{"formula": "H-terminated Si(111) (one H per surface Si atom)", "case": "etch step (*Si)3Si• + NF3(g) → (*Si)3SiF + NF2(g) (the dangling bond taking F from NF3), 1.15 nm² cell", "xc": "r²SCAN+rVV10", "remark": "not checked against measurements", "adsorption energy ΔE_ads of the unreacted species (more negative = more strongly bound) [eV]": -0.17, "ΔE_rxn with reactants and products at infinite separation [eV]": -3.25, "relative energy of the adsorbed product state (separated reactants = 0) [eV]": -3.38, "energy required to desorb the volatile reaction product [eV]": 0.14}
{"formula": "OH-functionalized amorphous SiO2 (4.1 groups/nm²)", "case": "reaction O-H* + SiMe(OMe)3 → O-SiMe(OMe)2* + MeOH (first ligand exchange), 1.45 nm² cell", "xc": "rev-vdW-DF2//r²SCAN+rVV10", "remark": "not checked against measurements; one patch of a glass that a learned potential made", "binding energy of the reactant to the surface (negative if bound) [eV]": -1.22, "reaction energy with reactants and products at infinite separation [eV]": -0.79, "net energy change from isolated reactants to isolated products at the most favorable site examined [eV]": -0.89, "relative energy of the adsorbed product state before desorption (separated reactants = 0) [eV]": -1.14, "energy change on desorption of the product molecule (adsorbed → gas) [eV]": 0.35}